Computed values

formula, system, theory, remark, isotropic ¹⁹⁵Pt hyperfine coupling a [MHz]
diamond cubic Si, "pair made of a tellurium substitutional and a platinum substitutional, charge +1, spin 1/2, about Cs symmetry, nucleus: Pt with 3 Si at 2.32 to 2.33 Å and 1 Te at 2.59 Å, part of the defect and with the most spin", hybrid DFT (HSE06), "transition-metal guests' couplings missed their lab check; much of the isotropic part may be the PAW potential's error; the orbital term is left out, and may be large", -271